Mg3Ir2Ag, slab model of the (110) surface, ≈11-Å-thick layer with the outermost Ag substituted by Au, indices in the ordered crystal's lattice basis by WC → density of states within about 0.2 eV of the Fermi energy 0.471 states/eV per atom